At the r²SCAN level, face-centered cubic actinium shows a density of states within about 0.4 eV of the Fermi level of 1.599 states/eV per atom, an elastic constant C11 of 31.32 GPa and an elastic constant C44 of 16.66 GPa. According to GGA-PBEsol, magnesioferrite (magnesium ferrite) (remark: not the ground state; doubtful) has a density of states within about 0.4 eV of the Fermi level of 0.580 states/eV per atom.